DFT results

1. Sc4SbTe3 (Cmmm, No. 65), Mössbauer signal from 121Sb nuclei: r2SCAN+rVV10 Sb isomer shift relative to InSb 1.68 mm/s, Sb quadrupole interaction eQV_zz -0.21 mm/s, main component Vzz of the EFG tensor at Sb 0.47 ×10²¹ V/m², EFG asymmetry parameter η at the Sb site 0.12
2. Y4IrSe2 (Cmcm, No. 63): r2SCAN+rVV10 total spin moment (SOC included) 0.33 μB per formula unit
3. PbB2S4 (Cccm): r2SCAN meta-GGA first-neighbor distance r(B–S) 1.92 Å, first-neighbor distance r(Pb–S) 3.07 Å
4. La3Rh4Si4 (Immm, No. 71): r2SCAN meta-GGA elastic constant C11 199 GPa, elastic constant C12 97.3 GPa, elastic constant C13 106 GPa, elastic constant C22 175 GPa, elastic constant C23 84.4 GPa, elastic constant C33 204 GPa
5. Fe5Te4 (C2/m): r2SCAN meta-GGA resistivity–mean free path product along the worst axis 51.4 ×10⁻¹⁶ Ω m²
6. Gd4N2Se3 (C2/m, No. 12): r2SCAN meta-GGA mean Bader charge on gadolinium atoms 1.87 e, mean Bader charge on nitrogen atoms -1.74 e, mean Bader charge on selenium atoms -1.34 e
7. Sc2CoAl4Ge2 (I4/mmm): r2SCAN meta-GGA density of states at the Fermi level 0.22 per eV per atom
8. C28H28Cl2Sn2 (P-1, No. 2): r2SCAN+rVV10 formation enthalpy 0.0 eV/atom
9. AgCdSb (F-43m): r2SCAN+rVV10 mean Bader charge on silver atoms -0.25 e, mean Bader charge on cadmium atoms 0.46 e, mean Bader charge on antimony atoms -0.20 e
10. Rb2U3O8(TeO3)2 (P-1, No. 2): r2SCAN shifted to the HSE06 gap principal refractive index at 589 nm (axis inclined 9° to c) 1.85, 589 nm refractive index along an indicatrix axis inclined at 47° to b 1.92, principal refractive index at 589 nm (35° from a) 1.96
11. MgRu2Ga2 (P4/mbm, No. 127), Mössbauer signal from 99Ru nuclei: r2SCAN meta-GGA Ru isomer shift relative to Ru metal -0.68 mm/s, Ru quadrupole interaction eQV_zz -0.22 mm/s, main component Vzz of the EFG tensor at Ru -2.85 ×10²¹ V/m², EFG asymmetry parameter η at the Ru site 0.02
12. YIr2Si (I4_1/amd, No. 141): r2SCAN meta-GGA Y-4d N(EF) per eV per Y atom 0.30, Ir-5d N(EF) per eV per Ir atom 0.30, Si-3p N(EF) per eV per Si atom 0.17
13. Y3Cu8Zn (R3m, No. 160): r2SCAN meta-GGA hyperbolic bandwidth 0.00 eV, ⟨ε2^inter⟩ (800–2500 nm) 48
14. Sc3Ni2Zn9 (Immm, No. 71): r2SCAN meta-GGA calculated band gap 0.0 eV
15. GaCrVO6 (P4_2nm, No. 102): r2SCAN+U Curie temperature TC 43 K, mean-field ordering temperature 59 K, θCW 59 K, spin wave (SW) bandwidth WSW 27 meV, magnon stiffness constant D 55 meV Å², exchange stiffness 0.51 pJ/m
16. Ti3Rh2Pd3 (P-62m): r2SCAN meta-GGA number of electrons in occupied 3d states per Ti atom 2.7, DOS-weighted average of E − EF over occupied Ti 3d states -2.37 eV, number of electrons in occupied 4d states per Rh atom 8.3, DOS-weighted average of E − EF over occupied Rh 4d states -3.22 eV, number of electrons in occupied 4d states per Pd atom 9.3, DOS-weighted average of E − EF over occupied Pd 4d states -3.18 eV